formula	symmetry	case	functional	remark	result	experimental value
InGaTe3	Cc	(010) surface, 6.4 Å film	SCAN+rVV10	doubtful: it includes the strain energy of another functional's geometry	surface energy 0.34 J/m²	-
tetragonal IrRh2 (001)	I41/amd	thickness t = 22.8 Å	GGA-PBEsol	-	work function 5.44 eV	-
PdRhNi2AsP	P4mm	-	PET-OMat-S (machine-learned potential)	-	shear modulus (Hill average) 40.45 GPa; Young's modulus (Hill average) 113.0 GPa; elastic constant C11 214.9 GPa; elastic constant C12 160.7 GPa; elastic constant C13 147.7 GPa; elastic constant C33 322.1 GPa	-
MoN	Pm-3m	-	GGA-PBEsol	-	density of states within about 0.4 eV of the Fermi level 0.368 states/eV per atom	-
Sc2AgGa	Fm-3m	neutral Sc-on-Ga antisite, 32-atom cell, from the pure elements	r2SCAN+SOC	doubtful: it includes the strain energy of another functional's geometry	defect formation energy 2.85 eV	-
tetragonal Sr8ZnBi5	I-4	neutral native Bi interstitial, supercell size: 28 atoms, reference: pure elements	r2SCAN+SOC	doubtful: it includes the strain energy of another functional's geometry	defect formation energy -2.04 eV	-
orthorhombic Sr4HfCoO8	Cmmm	neutral missing O atom (next to 1 Hf), periodic cell with 28 atoms	AK13	-	net spin moment of the cell 8 μB; largest spin moment on one atom 3.026 μB	-
cubic IrO2	Pa-3	Cd on the Ir site, 25% Cd doping	GGA-PBEsol	-	density of states within about 0.4 eV of the Fermi level 0.572 states/eV per atom	-
orthorhombic SrS3	Aea2	-	LDA	-	volume 23.0 Å³ per atom	-
hexagonal YScCS	P63mc	-	GGA-PBEsol	without LO-TO splitting	top optical phonon 568 cm⁻¹	-
orthorhombic TlBr	Cmcm	two-dimensional (2D) nanosheet, N = 4 layers	HSE	-	computed smallest direct gap 2.938 eV	bulk TlBr (CsCl structure, Pm-3m): smallest direct gap = 3.02 eV (4.2 K, X6+ to X6-)
orthorhombic La2Rh4ZnGe3	C222	-	GGA-PBEsol	-	density of states within about 0.4 eV of the Fermi level 0.607 states/eV per atom	-